Computed values

[r2SCAN+rVV10] Bi2ScIn3Sb2Te12, sheet (remark: doubtful): electron affinity = 5.14 eV
[HSE06] CdF2, two-dimensional (2D) nanosheet: electron affinity = 4.42 eV
[PBEsol] Al6Se5S, sheet: electron affinity = 3.96 eV
[HSE06+D3(BJ)] InGaSe2, sheet, -0.8% uniaxial strain in its plane, at right angles to a shortest lattice vector (remark: doubtful): electron affinity = 4.05 eV